When InGeAsS (#160) (donors: 5, acceptors: 5, bias: 0.3) is calculated with HSE06 with spin-orbit coupling, the computed Eg^dir − Eg is 0.04 eV and the n-side electron DOS mass is 0.45 m_0. When GaInAsP (#24) (donors: 5, acceptors: 5, bias: 0.3) is calculated with HSE06 with spin-orbit coupling, the computed Eg^dir − Eg is 0.00 eV and the n-side electron DOS mass is 0.11 m_0. When Be2CuAg3Si2Se8 (#81) (donors: 10, acceptors: 10, bias: 0.3) is calculated with HSE06 with spin-orbit coupling, the computed Eg^dir − Eg is 0.01 eV and the n-side electron DOS mass is 0.22 m_0. We ran HSE06 with spin-orbit coupling on BeZnCuAg3Si2Se7S (#1) (donors: 10, acceptors: 10, bias: 0.3) and found that its computed Eg^dir − Eg is 0.01 eV and its n-side electron DOS mass is 0.22 m_0. We ran HSE06 with spin-orbit coupling on ordered In0.5Al0.5As (#160) (donors: 5, acceptors: 5, bias: 0.3) and found that its computed Eg^dir − Eg is 0.00 eV and its n-side electron DOS mass is 0.12 m_0. When SnIn2MgN4 (#31) (donors: 5, acceptors: 5, bias: 0.3) is calculated with HSE06 with spin-orbit coupling, the computed Eg^dir − Eg is 0.00 eV and the n-side electron DOS mass is 0.16 m_0.